{"formula": "interstitial O in amorphous InGaZnO4 (cooled at 270 K/ps)", "case": "at a site where it rests at charge 0 as a peroxide ion, with O bonded to Zn at 2.01 Å, Zn at 2.05 Å, In at 2.34 Å, and O bonded to Zn at 2.06 Å, Ga at 2.14 Å", "xc": "DD-PBE0", "remark": "a learned potential made the glass; not checked against measurements, and a related check on crystals missed; a single hole may be bound too weakly; one site in one model; a lower form of another sort isn't counted", "(−/2−) CTL below the CBM [eV]": 1.90, "(−/2−) CTL above the VBM [eV]": 1.47}
{"formula": "additional iridium atom in an amorphous SiOCN matrix containing 11% hydrogen", "case": "mean over the most stable site of each cell", "xc": "r2SCAN meta-GGA", "remark": "not checked against measurements; the glass is a bond-switching model", "(+/0) CTL above the VBM [eV]": 1.29, "(0/−) CTL above the VBM [eV]": 2.56}
{"formula": "amorphous Ga-Zn-O with Ga:Zn = 1:5", "case": "Ga atom (bonded to 4 O at 1.83 to 1.88 Å), pristine, quenched model 3", "xc": "LAK on r²SCAN geometries", "remark": "such values missed their lab check; a learned potential made the glass", "⁷¹Ga C_Q [MHz]": 15.7}
{"formula": "pristine TiN(100)", "case": "surface Ti atom (bonded to 5 N, and to Cl of the adsorbate; level with the adsorbate-free surface's top heavy atom; one of 5 alike) beside reacted WCl6 (split into Cl4W (on N and Ti) and 2 × Cl (on Ti)), adsorption density 0.86 nm⁻²", "xc": "r²SCAN ΔSCF on r²SCAN+rVV10 geometries", "remark": "its lab check passed, but had no case like this; other products may be lower", "XPS chemical shift of Ti 2p3/2 from the substrate component [eV]": 0.28, "Ti 2p3/2 initial-state shift vs. the substrate line [eV]": 0.38, "relaxation contribution to the Ti 2p3/2 chemical shift with respect to the substrate peak [eV]": -0.10}
{"formula": "cubic SrTiO₃ (Pm-3m) doped with Sb on 3.7% of the Ti sites (6.2×10²⁰ cm⁻³)", "case": "neutral dopants in a periodic supercell, undoped r2SCAN lattice parameters", "xc": "r2SCAN meta-GGA", "remark": "not checked against measurements; forms that distort the whole host were lower", "mean normal strain (εxx + εyy + εzz)/3 on freeing the cell [%]": 0.114, "(Δa/a)/N_dopant [Å3]": 1.84, "computed strain-only band gap change ΔEg on doping [eV]": -0.008}
{"formula": "amorphous In-Zn-O with In:Zn = 1:3", "case": "O atom (bonded to 4 Zn; 2.61 Å from the defect) at an O vacancy with one H 2.4 Å away (charge -1; as H on metal; the missing O was bonded to 1 In and 3 Zn; the metals nearest to the vacant site are In at 1.7 Å, Zn at 1.8 Å, Zn at 2.0 Å, Zn at 2.3 Å and In at 3.3 Å)", "xc": "LAK on r²SCAN geometries", "remark": "such values missed their lab check; a learned potential made the glass; it may ionize in a larger cell; metals trap two of the electrons, and in HSE06 such forms are almost never as stable as charge +1", "¹⁷O C_Q [MHz]": -1.84}
{"formula": "H-passivated Si(111) surface with one H per top-layer Si", "case": "ordered monolayer of the alkene C13H27N (Si-H* + R-CH=CH2 → Si-CH2CH2R*, R = 11-aminoundecyl), surface density 5.21 molecules per nm², 2 in each cell", "xc": "optB88-vdW on rev-vdW-DF2 geometries", "remark": "not checked against measurements", "energy of reaction per attached molecule starting from the unfunctionalised substrate and the gas (negative if downhill) [eV]": -2.20}
{"formula": "zinc-blende GaAs", "case": "As vacancy complexed with a S dopant on an As site, net spin moment: 0 μB for charge 0, 1 μB for charge -1", "xc": "HSE06 hybrid DFT", "remark": "the same atoms are lower as another defect; it has rearranged away from the named sites; such values missed their lab check", "lattice relaxation energy in charge state 0, starting from the relaxed structure of charge state -1 [eV]": 0.56, "lattice relaxation energy in charge state -1, starting from the relaxed structure of charge state 0 [eV]": 0.71}
{"formula": "amorphous Ga-Zn-O with Ga:Zn = 2:1", "case": "O atom (bonded to 3 Ga; 3.31 Å from the defect) at an O vacancy (charge +2; the missing O was bonded to 2 Ga and 1 Zn; nearest metals Ga at 2.1 Å, Zn at 2.1 Å, Ga at 2.5 Å, Zn at 2.8 Å and Ga at 3.1 Å)", "xc": "HSE06 on r²SCAN geometries", "remark": "such values missed their lab check; a learned potential made the glass; includes a lasting rearrangement of the glass", "¹⁷O C_Q [MHz]": 4.82}
{"formula": "amorphous In-Ga-Zn oxide (In:Ga:Zn = 3:2:1)", "case": "In atom (bonded to 6 O; 3.51 Å from the defect) at an O vacancy holding one H (charge +1; as H on metal; the missing O was bonded to 1 In, 1 Ga and 2 Zn; nearest metals Ga at 1.9 Å, Zn at 2.3 Å, In at 2.5 Å, Zn at 2.6 Å and Ga at 3.2 Å)", "xc": "HSE06 on r²SCAN geometries", "remark": "such values missed their lab check, which had only other elements; a learned potential made the glass; includes a lasting rearrangement of the glass", "¹¹⁵In quadrupole coupling C_Q (eQV_zz/h) [MHz]": 111}
{"formula": "monoclinic HfO₂", "case": "N interstitial complexed with a Ti dopant on a Hf site, net spin moment: 1 μB for charge 0, 0 μB for charge -1", "xc": "HSE06 + one-dimensional multiphonon theory", "remark": "one charge is never the lowest (negative U); depends on where the coupling is taken; such values missed their lab check badly, and real capture can be far faster", "direct multiphonon electron capture cross-section at 300 K, charge state 0 [cm²]": 3.4e-21, "direct multiphonon electron capture cross-section at 150 K, charge state 0 [cm²]": 2.9e-22, "direct multiphonon electron capture cross-section at 450 K, charge state 0 [cm²]": 3.1e-20, "Cn (300 K, direct multiphonon capture, defect charge q = 0 before capture) [cm³/s]": 3.2e-14, "apparent activation energy for thermally activated electron capture, from σn(T) near 300 K, capture at charge 0 [eV]": 0.13}
{"formula": "Ge(111) surface with each topmost Ge atom bonded to one H atom", "case": "etch step (*Ge)GeCl3 + H2O(g) → *GeH + GeCl3(OH)(g) (H2O breaking the last Ge-Ge back bond), A_cell = 1.25 nm²", "xc": "r²SCAN+rVV10", "remark": "its k-points omit Γ, so the gap may be too wide", "computed thin-slab bandgap (before the etch step, surface states included) [eV]": 1.49, "computed band gap of the thin slab at the transition state, including surface states [eV]": 0.54, "computed Eg (thin slab with surface states, after the step, any gaseous product desorbed) [eV]": 1.49}
{"formula": "Si_ad on Mo/Si-terminated C11b-MoSi₂(110)", "case": "non-reconstructed surface", "xc": "r2SCAN meta-GGA", "remark": "not checked against measurements; this ideal face wouldn't be stable in equilibrium; may not be converged with the cell's size", "effective energy of formation at 300 °C with respect to the bulk stoichiometric crystal [eV]": -0.38}
{"formula": "bare β-Si3N4(10-10)", "case": "surface Si atom (bonded to 3 N, and to N of the adsorbate; 0.4 Å above the adsorbate-free surface's top heavy atom; Si-N 1.67 to 1.77 Å, Si-adsorbate N 1.81 Å) beside reacted Hf(NMe2)4 (split into C6H17HfN3 (on N and Si), H (on N) and C2H6N (on Si)), coverage 0.76 per nm²", "xc": "PBEsol ΔSCF on r²SCAN+rVV10 geometries", "remark": "its lab check passed, but had no case like this; other products may be lower", "Si 2p3/2 BE (vs. E_vac of the adsorbate-free surface, one-point calibration to experiment) [eV]": 108.22, "XPS chemical shift of Si 2p3/2 from the substrate component [eV]": 0.94}
{"formula": "A-La₂O₃", "case": "Co dopant on a La site", "xc": "r2SCAN meta-GGA", "remark": "this charge state isn't settled", "shortest Co–O bond length, q = -4 [angstrom]": 1.88, "displacement of Co from the lattice site in charge state -4 [angstrom]": 1.38}
{"formula": "amorphous In-Zn-O with In:Zn = 5:1", "case": "O atom (neighbours In at 2.18 Å (which has 6 O), In at 2.19 Å (5 O), In at 2.21 Å (5 O), In at 2.36 Å (5 O); 3.35 Å from the defect) at an O vacancy holding one H (charge +1; as H on metal; the missing O was bonded to 1 In and 2 Zn; nearest metals Zn at 1.8 Å, Zn at 1.9 Å, In at 2.0 Å, In at 3.2 Å and In at 3.7 Å)", "xc": "r2SCAN meta-GGA", "remark": "such values missed their lab check; a learned potential made the glass; the sign means little, as η is near 1", "¹⁷O C_Q [MHz]": 1.89, "asymmetry ηQ of the quadrupole coupling tensor": 0.96}